Simulation summary

Task: estimate the r²SCAN result for Ag2GeS3 (Cc) (+3% biaxial strain in the (001) plane, other dimensions held) (remark: doubtful).
Answer: hole effective mass m<sub>h</sub>* harmonically averaged over directions 0.590 m₀

Q: What does r²SCAN give for Zn5SnS5Se (Pm) (remark: doubtful)?
A: The hole effective mass m<sub>h</sub>* harmonically averaged over directions is 0.664 m₀.

Q: What does r²SCAN give for CsH (Pm-3m) (+3% biaxial strain in the (111) plane)?
A: The hole effective mass m<sub>h</sub>* harmonically averaged over directions is 0.531 m₀, the strain-induced change in total energy is 3.133 meV/atom and the avg. in-plane stress (+ = tension) is 0.626 GPa.

Q: What does GGA-PBEsol give for Ruddlesden-Popper Ba<sub>2</sub>SnO<sub>4</sub> (I4/mmm)?
A: The hole effective mass m<sub>h</sub>* harmonically averaged over directions is 1.698 m₀ and the median photon energy of the optical transitions is 8.121 eV.

Q: What does AK13 give for Rb<sub>2</sub>PbSe<sub>2</sub> (Ibam)?
A: The hole effective mass m<sub>h</sub>* harmonically averaged over directions is 4.627 m₀.

Q: What does TM give for CdSc<sub>2</sub>O<sub>4</sub> (P-42m)?
A: The hole effective mass m<sub>h</sub>* harmonically averaged over directions is 1.969 m₀.

Task: estimate the r²SCAN result for Ti<sub>2</sub>Pd<sub>2</sub>GaSb (Ama2).
Answer: hole effective mass m<sub>h</sub>* harmonically averaged over directions 0.930 m₀

Q: What does r2SCAN+D3(BJ) give for C<sub>4</sub>H<sub>7</sub>N<sub>3</sub>Te<sub>2</sub> (P2<sub>1</sub>/c) (remark: doubtful: the cells may differ in a second way, such as a distortion that only some of them made, so their differences needn't come from the stated change)?
A: The hole effective mass m<sub>h</sub>* harmonically averaged over directions is 1.016 m₀.